Simulation summary

[ωB97X-D3(BJ)] gaseous MnCp(CO)2(PH3), name: dicarbonyl(cyclopentadienyl)(phosphine)manganese: shortest Mn-C distance (center to ligand) = 1.784 Å, longest Mn-C distance (center to ligand) = 2.138 Å, Mn-P distance = 2.175 Å, C-Mn-C angle = 93 degrees, C-Mn-Cp angle = 124 degrees, C-Mn-P angle = 92 degrees